Computed values

CuNiAl12 [R-3], -1.5% uniaxial strain along [11-20], other dimensions held by BEEF-vdW → D(E) averaged from about 0.4 eV below to about 0.4 eV above E$_F$ 0.391 states/eV per atom
Ta4Ru2NiAl9 [P4mm], -4.5% biaxial strain in the (001) plane, other dimensions held by GGA-PBEsol → D(E) averaged from about 0.4 eV below to about 0.4 eV above E$_F$ 0.609 states/eV per atom, E(ε) − E(0) 78.88 meV/atom, average in-plane stress (tensile positive) -21.06 GPa
Re$_3$VS$_4$Te$_4$ [R3m, no. 160] by GGA-PBEsol → D(E) averaged from about 0.4 eV below to about 0.4 eV above E$_F$ 0.433 states/eV per atom
Rh$_6$PdCu [C2/m, no. 12], ε$_{biax}$ = +1.5% in the (001) plane by HSE → D(E) averaged from about 0.4 eV below to about 0.4 eV above E$_F$ 0.893 states/eV per atom
NbWMo$_2$Si$_2$Ge$_6$ [Imm2, no. 44] by DFT-LDA → D(E) averaged from about 0.4 eV below to about 0.4 eV above E$_F$ 0.307 states/eV per atom
Pt10FeNi [P2/m] by GGA-PBEsol (remark: not the ground state) → D(E) averaged from about 0.4 eV below to about 0.4 eV above E$_F$ 1.073 states/eV per atom, spin polarization P close to the Fermi level -7.49 %, largest on-site spin moment 3.257 μB
C12H12Cl4AuN2 [P-1], under 1.5 GPa by r2SCAN+D3(BJ) → D(E) averaged from about 0.4 eV below to about 0.4 eV above E$_F$ 0.108 states/eV per atom
IrRhZnAl [F-43m] by SCAN (remark: doubtful) → D(E) averaged from about 0.4 eV below to about 0.4 eV above E$_F$ 0.271 states/eV per atom
TaMo$_3$SSe$_7$ [Pm, no. 6] by r2SCAN+D3(BJ) → D(E) averaged from about 0.4 eV below to about 0.4 eV above E$_F$ 0.288 states/eV per atom
TaW$_3$SSe$_7$ [P3m1, no. 156], under uniaxial strain of -1% in the [11-20] direction by r2SCAN+D3(BJ) → D(E) averaged from about 0.4 eV below to about 0.4 eV above E$_F$ 0.198 states/eV per atom, E(ε) − E(0) 1.231 meV/atom, uniaxial stress (tension positive) -1.909 GPa
CoPdPt$_6$Ge$_4$ [Pm, no. 6] by HSE → D(E) averaged from about 0.4 eV below to about 0.4 eV above E$_F$ 0.204 states/eV per atom
Pd$_9$AgBi$_2$ [P4/mmm, no. 123] by r²SCAN → D(E) averaged from about 0.4 eV below to about 0.4 eV above E$_F$ 0.604 states/eV per atom